Task: estimate the r²SCAN result for intermetallic PdAu6In2 in #12.
Answer: per-atom electron population of the occupied Pd(4d) states 9.4, palladium 4d band centre (filled states only, Fermi level at zero) -2.84 eV, per-atom electron population of the occupied Au(5d) states 9.7, gold 5d band centre (filled states only, Fermi level at zero) -4.64 eV, per-atom electron population of the occupied In(5s) states 1.3 and indium 5s band centre (filled states only, Fermi level at zero) -6.25 eV